Calculated properties

We ran r2SCAN+rVV10 on monoclinic SbS (space group P21/c, no. 14) and found that its density is 4.40 g/cm3, its signed distance to the hull of all other phases (positive above) is 43 meV per atom and its energy of cohesion is 3.16 eV per atom.